First-principles data

We ran ωB97M(2)//PBE0-D3(BJ) on the gas-phase reaction VF4 + H2O → VF3(OH) + HF (remark: not checked against measurements) and found that its reaction enthalpy at 298 K is 21.3 kJ/mol.